Calculated properties

FeNi4Al5 (P4/mmm) by DFT (r2SCAN) -> d ln M/d ln V 1.98, bulk modulus 157 GPa